Computed values

4H-SiC (P63mc), F on C's site next to Ge on Si's site, 4H polytype, charge 0, spin 1/2, on the hexagonal site of Si and the quasi-cubic site of C, about C1 symmetry, nucleus: F with 1 Si at 1.65 Å, part of the defect, 2.27 Å from the atom with the most spin by r²SCAN on HSE06 geometries -> Voronoi atomic spin population ρ 0.016 electrons